{"compound": "cubic Rh7IrAl8(211) surface", "space_group": "Pm-3m, #221", "method": "r²SCAN", "surface energy [J/m²]": 2.32}
{"compound": "monoclinic MnWSiS6", "space_group": "Pm, #6", "method": "r2SCAN+rVV10", "remark": "the magnetic order is undecided", "largest atomic moment [μB]": 2.88, "magnetisation [T]": 0.00, "lead of parallel spins over the best other order [meV per magnetic atom]": -8}